Formula & Symmetry & System & observed & Theory & Remark & Result \\
\hline
trigonal Ba$_{2}$CaSe$_{3}$ & P$\bar{3}$m1 & - & - & DFT (PBEsol) & - & softest optical mode frequency at q = 0 (negative if unstable) 63.43 1/cm; mean clamped-ion dielectric constant 5.718; linear CTE α$_{avg}$ (300 K) 14.31 10⁻⁶/K; linear thermal expansion coefficient perpendicular to the c axis at 300 K 14.59 10⁻⁶/K; CTE ∥ c at 300 K 13.74 10⁻⁶/K; mode-averaged Grüneisen parameter at T = 300 K 1.464 \\
cubic MnRuPtAl & F$\bar{4}$3m & - & - & HSE06 hybrid DFT & - & bulk modulus K 196 GPa \\
rhombohedral Y$_{2}$Cu$_{3}$Si & R$\bar{3}$m & - & - & r2SCAN meta-GGA & - & heat of formation -0.35 eV/atom \\
tetragonal BaLiIn$_{3}$ & I$\bar{4}$m2 & - & - & DFT (PBEsol) & - & single-crystal elastic constant C33 64.94 GPa; single-crystal elastic constant C44 25.48 GPa; Poisson's ratio from the Hill-averaged bulk and shear moduli 0.231; longitudinal wave velocity of the polycrystalline aggregate 3.416 km/s; polycrystalline transverse sound velocity 2.021 km/s; Debye temperature from elastic constants 219.8 K \\
cubic MoCo$_{3}$ & Pm$\bar{3}$m & - & - & DFT-LDA & - & density of states within about 0.2 eV of the Fermi energy 0.938 states/eV per atom; avg. Fermi velocity v$_{F}$ 2.354 10⁵ m/s; maximum local spin moment 0.000 μ_B; degree of spin polarisation around E$_{F}$ -2.24 % \\
zinc orthosilicate phase II & - & 9 GPa & Zn2SiO4 (willemite, R-3) at ambient pressure: band gap = 5.4 eV & DD-r2SCANH & - & calculated VBM–CBM gap 6.75 eV \\
triclinic AsCl$_{2}$Br & P1 & 6 GPa & - & r2SCAN meta-GGA & - & calculated direct gap E$_{g}$,dir 1.909 eV \\
hexagonal BaAg$_{5}$ & P6/mmm & - & - & r2SCAN+SOC & - & heat of formation -0.16 eV/atom \\
orthorhombic Ag$_{2}$Cu$_{2}$Al$_{7}$In & Fmm2 & - & - & PET-OMat-S (machine-learned potential) & - & volume 18.1 Å^3/atom \\
Hf2C & P-31m & - & - & r2SCAN+SOC & - & heat of formation -0.67 eV/atom \\
tetragonal KNa$_{2}$VSe$_{4}$ & I$\bar{4}$2m & - & - & r2SCAN+D3(BJ) & doubtful & static ε$_{r}$ 10.3 \\
rhombohedral graphite (carbon) & - & uniaxially strained by +2% along [11$\bar{2}$0], zero transverse strain & - & DFT-LDA & - & elastic strain energy 10.87 meV per atom; σ$_{uniaxial}$ (tensile > 0) 20.89 GPa \\
cubic TiPdSi & F$\bar{4}$3m & - & - & PET-OMAD-S (machine-learned potential) & - & polycrystalline shear modulus in the Voigt-Reuss-Hill approximation 55.79 GPa; aggregate Young's modulus Y (VRH) 149.4 GPa; single-crystal elastic constant C11 204.9 GPa; single-crystal elastic constant C12 129.7 GPa; single-crystal elastic constant C44 72.66 GPa; Poisson's ratio from the Hill-averaged bulk and shear moduli 0.339 \\
WTiS2Se2 & P3m1 & - & - & HSE06+D3(BJ) & - & calculated VBM–CBM gap 0.00 eV \\
tetragonal Zr$_{2}$Pt$_{2}$GaP & I$\bar{4}$2d & - & - & PET-OMat-S (machine-learned potential) & - & volume 19.4 Å^3/atom \\
tetragonal Al$_{2}$PSb & P$\bar{4}$m2 & (110) in-plane biaxial strain of +2% & - & HSE06 hybrid DFT & - & calculated VBM–CBM gap 1.13 eV \\
hexagonal TiC (titanium monocarbide) & P$\bar{6}$m2 & - & TiC (Fm-3m): density = 4.9 g/cm³ (fibre) & r2SCAN meta-GGA & - & mass density 4.625 g/cm³; mean nearest-neighbour distance 2.210 Å; a-axis lattice constant 3.040 Å; c-axis length 2.686 Å; mean C-site bond distance (CN = 6) 2.210 Å \\
tetragonal Al$_{3}$PAs$_{2}$ & I$\bar{4}$m2 & (110) in-plane biaxial strain of +1.6%, no out-of-plane cell relaxation & - & r2SCAN meta-GGA & - & mean nearest-neighbour distance 2.445 Å; d$_{min}$(Al–first shell) 2.418 Å; maximum first-shell Al–neighbour separation r$_{max}$ 2.473 Å \\
triclinic In$_{2}$Ga$_{4}$NP$_{4}$As & P1 & (100) in-plane biaxial strain of +1% & - & DFT (PBEsol) & doubtful: the gap is so narrow that the bands may be crossed or inverted & calculated VBM–CBM gap 0.13 eV \\
tetragonal TaFeNiGa & I$\bar{4}$m2 & - & - & DFT (PBEsol) & - & density of states within about 0.4 eV of the Fermi energy 0.701 states/eV per atom; degree of spin polarisation around E$_{F}$ -0.66 %; highest Gamma-point phonon wavenumber of the calculated cell 246.8 1/cm; maximum local spin moment 1.049 μ_B \\
orthorhombic TiRu$_{2}$ & Cmmm & - & - & PET-OMat-S (machine-learned potential) & - & bulk modulus K 213 GPa \\
tetragonal Sr$_{2}$OPo & P4/nmm & +3% shear, axes [001] and [110] & - & r2SCAN+D3(BJ) & - & calculated VBM–CBM gap 2.24 eV \\
Mg2ZrS3O & Cm & - & - & optPBE-vdW & - & heat of formation -1.94 eV/atom \\
Sb4Se4Br3Cl & Cm & - & - & HISS & - & calculated VBM–CBM gap 1.53 eV \\
rhombohedral InAlO$_{3}$ & R3c & - & - & mBJ & - & average electron effective mass 0.37 m0 \\
tetragonal Cs$_{2}$TeI$_{4}$ & I4/mmm & - & - & HSE06 hybrid DFT & - & calculated VBM–CBM gap 2.46 eV \\
tetragonal Rh$_{2}$PdAuNi$_{4}$Ge$_{4}$ & I4mm & - & - & DFT (PBEsol) & - & longitudinal wave velocity of the polycrystalline aggregate 4.996 km/s; polycrystalline transverse sound velocity 2.239 km/s; Debye temperature from elastic constants 317.8 K \\
orthorhombic Ba$_{2}$Cu$_{3}$O$_{5}$ & Cmmm & - & - & HSE06 hybrid DFT & - & density of states within about 0.2 eV of the Fermi energy 0.266 states/eV per atom \\
KCdTlCl6 & P312 & - & - & DFT-LDA & doubtful: it relaxed to a cell whose proportions differ from the given one's by over 8% & Debye temperature from elastic constants 147.2 K \\
orthorhombic PdAu$_{3}$ & Pmm2 & - & - & DFT (PBEsol) & - & bulk resistivity at room temperature 2.9 micro-ohm cm \\
rhombohedral GaAl$_{4}$P$_{4}$As & R3m & - & - & PBEsol+D3(BJ) & doubtful: it includes the strain energy of another functional's geometry & heat of formation -0.44 eV/atom \\
orthorhombic LiGaSi$_{2}$O$_{6}$ & C222 & - & - & MACE-MPA-0+D3(BJ) (machine-learned potential) & without LO-TO splitting & ω$_{max}$(Γ) 1122 1/cm \\